Formula  Space group  System  Theory  Distance from the Se atom to its nearest neighbour, Ru (charge +2) [Å]  Displacement of the Se atom from the lattice site (charge +2) [Å]  Distance from the Se atom to its nearest neighbour, Ru (charge +1) [Å]  Displacement of the Se atom from the lattice site (charge +1) [Å]
FeSi-type RuSi  P2$_{1}$3  Se incorporated on the Si sublattice ($\mathrm{Se_{Si}}$)  HSE  2.36  0.02  2.37  0.02